DFT results

Q: What does PBEsol give for TlGaSeTe in P4mm?
A: The density of states within about 0.2 eV of the Fermi level is 0.410 states/eV per atom and the mean Fermi velocity is 6.483 10⁵ m/s.

Q: What does WC give for Fe$_3$NiB$_4$ in Pm (biaxially strained by +2.4% in the (010) plane)?
A: The density of states within about 0.2 eV of the Fermi level is 0.578 states/eV per atom, the spin polarisation near the Fermi level is -51.95 % and the largest spin moment on one atom is 1.138 μB.

Task: estimate the PBE result for Ru$_4$N$_3$ in I4/mmm (in the Nb$_4$N$_3$ lattice).
Answer: density of states within about 0.2 eV of the Fermi level 1.311 states/eV per atom, spin polarisation near the Fermi level -11.91 % and largest spin moment on one atom 0.355 μB

Q: What does r2SCAN give for Hf4TiSi5 in Immm?
A: The density of states within about 0.2 eV of the Fermi level is 0.226 states/eV per atom.

Q: What does revPBE give for NbP in P-6m2?
A: The density of states within about 0.2 eV of the Fermi level is 0.276 states/eV per atom and the mean Fermi velocity is 2.992 10⁵ m/s.

Q: What does PBEsol give for BaGa2 in P4/nmm?
A: The density of states within about 0.2 eV of the Fermi level is 0.285 states/eV per atom, the shear modulus (Hill average) is 20.37 GPa, the Young's modulus (Hill average) is 49.90 GPa, the elastic constant C11 is 65.12 GPa, the elastic constant C12 is 15.86 GPa and the elastic constant C13 is 19.87 GPa.

Q: What does PBEsol give for AlPb$_2$PS$_6$ in Fm-3m?
A: The density of states within about 0.2 eV of the Fermi level is 0.584 states/eV per atom.

Task: estimate the RPBE result for Ta2WCN2 in Amm2 (+2.4% biaxial strain in the (100) plane).
Answer: density of states within about 0.2 eV of the Fermi level 0.061 states/eV per atom

Task: estimate the PBE result for hexagonal vanadium disilicide (biaxially strained by -3% in the (10-10) plane).
Answer: density of states within about 0.2 eV of the Fermi level 0.536 states/eV per atom, energy relative to the unstrained cell 35.07 meV/atom and mean in-plane stress, positive in tension -15.54 GPa

Q: What does PBE give for GaNi2Al in Fm-3m?
A: The density of states within about 0.2 eV of the Fermi level is 0.420 states/eV per atom and the mean Fermi velocity is 7.226 10⁵ m/s.

Task: estimate the PBEsol result for ZnIrAs$_2$ in R3m.
Answer: density of states within about 0.2 eV of the Fermi level 0.433 states/eV per atom and mean Fermi velocity 5.654 10⁵ m/s

Q: What does PBE give for Hf$_4$ZnSi in I422?
A: The density of states within about 0.2 eV of the Fermi level is 1.023 states/eV per atom.

Task: estimate the LDA result for tin (Sn) in P6$_3$/mmc.
Answer: density of states within about 0.2 eV of the Fermi level 0.029 states/eV per atom, shear modulus (Hill average) 27.76 GPa, Young's modulus (Hill average) 69.32 GPa, elastic constant C11 85.96 GPa, elastic constant C12 29.18 GPa and elastic constant C13 21.82 GPa
In the lab, Sn (tetragonal (white tin), I41/amd) shows a Young's modulus of 53 GPa. In the lab, Sn (β, I41/amd) shows a shear modulus of 18.4 GPa (293 K).

Task: estimate the PBEsol result for W$_3$Ag in P2/m (biaxially strained by +2% in the (010) plane).
Answer: density of states within about 0.2 eV of the Fermi level 0.707 states/eV per atom

Q: What does PBE give for AuCuSn$_2$ in P-6m2?
A: The density of states within about 0.2 eV of the Fermi level is 0.337 states/eV per atom.

Q: What does LAK give for HfZrB$_2$ in P4/mmm?
A: The density of states within about 0.2 eV of the Fermi level is 0.542 states/eV per atom and the mean Fermi velocity is 6.898 10⁵ m/s.

Task: estimate the LDA result for AlMoPt$_2$ in Pmm2.
Answer: density of states within about 0.2 eV of the Fermi level 0.559 states/eV per atom and mean Fermi velocity 3.610 10⁵ m/s

Task: estimate the WC result for Zn$_3$GaPAs$_2$ in P-6m2 (in the Zn$_3$InPAs$_2$ lattice).
Answer: density of states within about 0.2 eV of the Fermi level 0.565 states/eV per atom

Task: estimate the SCAN result for Ta$_3$As$_5$ in Pmmm.
Answer: density of states within about 0.2 eV of the Fermi level 0.531 states/eV per atom

Task: estimate the PBEsol result for PbSi$_2$CGe$_2$ in P3m1.
Answer: density of states within about 0.2 eV of the Fermi level 0.288 states/eV per atom

Q: What does LDA give for rock-salt scandium antimonide in Fm-3m (uniaxial strain ∥ [001]: -2%)?
A: The density of states within about 0.2 eV of the Fermi level is 0.187 states/eV per atom, the mean Fermi velocity is 7.054 10⁵ m/s, the energy relative to the unstrained cell is 5.809 meV/atom and the uniaxial stress, positive in tension is -3.962 GPa.

Task: estimate the PBE result for Fe$_3$CoNi$_2$ in C2/m (uniaxial strain ∥ [001]: +1%).
Answer: density of states within about 0.2 eV of the Fermi level 0.892 states/eV per atom, spin polarisation near the Fermi level -60.40 %, largest spin moment on one atom 2.631 μB, energy relative to the unstrained cell 0.773 meV/atom and uniaxial stress, positive in tension 2.075 GPa

Task: estimate the PW91 result for iron(II) sulfide (FeS) in F-43m.
Answer: density of states within about 0.2 eV of the Fermi level 0.779 states/eV per atom, mean Fermi velocity 4.235 10⁵ m/s, spin polarisation near the Fermi level 25.09 % and largest spin moment on one atom 0.505 μB
Experimentally, FeS (hexagonal) has an ordered moment of 4 μB (for Fe, neutron diffraction).

Task: estimate the PBEsol+SOC result for palladium (Pd) in Fm-3m.
Answer: density of states within about 0.2 eV of the Fermi level 2.183 states/eV per atom and mean Fermi velocity 2.744 10⁵ m/s